Task: estimate the LDA result for cobalt on the copper site (next to 1 Au, 1 Cu and 6 Sn) in Au1 Cu1 Sn2 (R3̄) (1 out of 6).
Answer: electronic DOS in a window of about ±0.4 eV centered on the Fermi energy 0.396 states/eV per atom

Task: estimate the LDA result for N3 Si1 Ti4 (P6₃/mmc).
Answer: electronic DOS in a window of about ±0.4 eV centered on the Fermi energy 0.475 states/eV per atom

Q: What does PBEsol give for Ca1 Ni4 Si6 (I4̄2m)?
A: The electronic DOS in a window of about ±0.4 eV centered on the Fermi energy is 0.361 states/eV per atom, the shear modulus (VRH average) is 67.57 GPa, the Young's modulus (Voigt–Reuss–Hill average) is 174.4 GPa, the C11 is 234.2 GPa, the C12 is 89.46 GPa and the C13 is 82.48 GPa.

Task: estimate the HSE06 result for C1 N3 S3 Sc8 (R3̄m).
Answer: electronic DOS in a window of about ±0.4 eV centered on the Fermi energy 0.291 states/eV per atom

Q: What does PBEsol give for Ge1 Si4 Sn3 (Cmm2)?
A: The electronic DOS in a window of about ±0.4 eV centered on the Fermi energy is 0.090 states/eV per atom.

Task: estimate the r2SCAN result for silver on the tantalum site in A15 Ta₃Sn (1 out of 24).
Answer: electronic DOS in a window of about ±0.4 eV centered on the Fermi energy 0.753 states/eV per atom

Q: What does r2SCAN+SOC give for WCo2Al (P4/mmm)?
A: The electronic DOS in a window of about ±0.4 eV centered on the Fermi energy is 0.482 states/eV per atom.

Task: estimate the r2SCAN+rVV10 result for S1 Se3 Sn4 Te4 (Cm).
Answer: electronic DOS in a window of about ±0.4 eV centered on the Fermi energy 0.243 states/eV per atom and energy relative to the composition-weighted average of SnSTe and SnSeTe in their P21/m forms 0.747 meV/atom

Q: What does N12 give for In2 Mg1 Sr8 (Immm)?
A: The electronic DOS in a window of about ±0.4 eV centered on the Fermi energy is 0.926 states/eV per atom.

Q: What does LDA give for neutral tin on the tellurium site (next to 2 Hg, 1 Pb and 3 Sn) in Hg1 Pb2 Sn3 Te6 (P1̄) (36-atom simulation cell)?
A: The electronic DOS in a window of about ±0.4 eV centered on the Fermi energy is 0.294 states/eV per atom.

Q: What does LDA give for a neutral In vacancy (site 3 of 4) in MgIn9Ga2 (P4/mmm) (24-atom cell)?
A: The electronic DOS in a window of about ±0.4 eV centered on the Fermi energy is 0.464 states/eV per atom.

Q: What does HSE06 give for lanthanum on the strontium site in Al4 Ni1 Pt3 Sr2 (C222) (1 out of 6)?
A: The electronic DOS in a window of about ±0.4 eV centered on the Fermi energy is 0.426 states/eV per atom.

Q: What does rVV10+U give for iron on the ruthenium site in Ba1 O3 Ru1 (P6₃mc) (with 25% iron) (remark: doubtful: the cells may be in different spin or electronic states, so their differences needn't come from the stated change)?
A: The electronic DOS in a window of about ±0.4 eV centered on the Fermi energy is 0.398 states/eV per atom, the spin polarisation in the vicinity of the Fermi level is -36.34 %, the total spin moment m_s of the cell is 5.993 μB and the largest single-site spin moment (m_max) is 2.351 μB.

Task: estimate the OFR2 result for a neutral antimony-site vacancy in Rh2 Sb1 (Pnma) (24-atom simulation cell).
Answer: electronic DOS in a window of about ±0.4 eV centered on the Fermi energy 0.858 states/eV per atom

Q: What does r2SCAN give for a neutral W vacancy (next to 6 Nb and 2 W) in Nb3W5 (Im-3m) (32-atom cell)?
A: The electronic DOS in a window of about ±0.4 eV centered on the Fermi energy is 0.615 states/eV per atom.

Q: What does r2SCAN+SOC give for Au1 Mg2 (Pnma)?
A: The electronic DOS in a window of about ±0.4 eV centered on the Fermi energy is 0.312 states/eV per atom.

Q: What does r2SCAN give for selenium on the oxygen site (next to 1 Cu) in Ba2 Cu1 O3 (Immm) (1 out of 15)?
A: The electronic DOS in a window of about ±0.4 eV centered on the Fermi energy is 0.124 states/eV per atom.

Task: estimate the PBEsol result for chromium on the germanium site in Co1 Ge1 Mn2 (F4̄3m) (1 out of 8) (remark: doubtful).
Answer: electronic DOS in a window of about ±0.4 eV centered on the Fermi energy 0.769 states/eV per atom, spin polarisation in the vicinity of the Fermi level 54.17 %, total spin moment m_s of the cell 25.98 μB and largest single-site spin moment (m_max) 3.120 μB

Q: What does PBEsol give for germanium on the indium site (site 1 of 4) in As1 In8 P7 (Pmmm) (1 out of 16)?
A: The electronic DOS in a window of about ±0.4 eV centered on the Fermi energy is 0.466 states/eV per atom.

Task: estimate the r2SCAN+SOC result for Nb substituting for Ti (next to 9 Pd and 5 Ti) in Ti3Pd5 (P4/mmm) (1 in 12).
Answer: electronic DOS in a window of about ±0.4 eV centered on the Fermi energy 0.723 states/eV per atom

Q: What does BEEF-vdW give for Nb3 S4 (P6₃/m)?
A: The electronic DOS in a window of about ±0.4 eV centered on the Fermi energy is 0.452 states/eV per atom.

Task: estimate the MS-PBEl result for gallium on the zinc site (6-fold site) in Ta1 Zn2 (P6₃/mmc) (with 4.17% gallium) (remark: doubtful: the average over energy may be far from the value at the Fermi level itself, and can even change the other way).
Answer: electronic DOS in a window of about ±0.4 eV centered on the Fermi energy 0.516 states/eV per atom

Task: estimate the r2SCAN result for Ni2 Si3 V1 (R3m).
Answer: electronic DOS in a window of about ±0.4 eV centered on the Fermi energy 0.501 states/eV per atom

Q: What does PBEsol give for a neutral Sc vacancy in YScAsSe (R3m) (28-atom cell)?
A: The electronic DOS in a window of about ±0.4 eV centered on the Fermi energy is 0.423 states/eV per atom.

Task: estimate the PBEsol result for Mn substituting for Fe (4-fold site) in CuFe4NiO8 (C2/m) (25% Mn) (remark: doubtful: the moment doesn't fit the electron count, so bands are partly filled on this k-mesh).
Answer: electronic DOS in a window of about ±0.4 eV centered on the Fermi energy 0.701 states/eV per atom, spin polarisation in the vicinity of the Fermi level -27.88 %, total spin moment m_s of the cell 8.493 μB and largest single-site spin moment (m_max) 3.259 μB

Q: What does HSE06 give for a neutral gold-site vacancy in Au1 La2 Rh2 (P4/mbm) (30-atom simulation cell)?
A: The electronic DOS in a window of about ±0.4 eV centered on the Fermi energy is 0.459 states/eV per atom.

Task: estimate the optB88-vdW result for a neutral Ni vacancy (site 2 of 2) in MnNi6Zn (P4/mmm) (32-atom cell).
Answer: electronic DOS in a window of about ±0.4 eV centered on the Fermi energy 1.202 states/eV per atom, spin polarisation in the vicinity of the Fermi level -9.47 %, total spin moment m_s of the cell 21.84 μB and largest single-site spin moment (m_max) 3.222 μB

Q: What does r2SCAN give for Mo3 S5 Te3 Zr1 (P3m1)?
A: The electronic DOS in a window of about ±0.4 eV centered on the Fermi energy is 0.202 states/eV per atom, the spin polarisation in the vicinity of the Fermi level is 27.49 % and the largest single-site spin moment (m_max) is 0.330 μB.

Q: What does PBEsol give for a neutral Ni vacancy in LaNiAgSi2 (P4/nmm) (30-atom cell)?
A: The electronic DOS in a window of about ±0.4 eV centered on the Fermi energy is 0.418 states/eV per atom.

Task: estimate the PBEsol result for Ge3 Y5 (Fmmm).
Answer: electronic DOS in a window of about ±0.4 eV centered on the Fermi energy 1.044 states/eV per atom

Task: estimate the r2SCAN result for hydrogen on the germanium site (site 2 of 5) in C1 Ge5 Si6 (Pm) (1 out of 20).
Answer: electronic DOS in a window of about ±0.4 eV centered on the Fermi energy 0.134 states/eV per atom

Q: What does r2SCAN give for germanium on the bismuth site (next to 4 Bi and 8 Th) in Bi1 Th1 (Imma) (1 out of 16)?
A: The electronic DOS in a window of about ±0.4 eV centered on the Fermi energy is 0.893 states/eV per atom.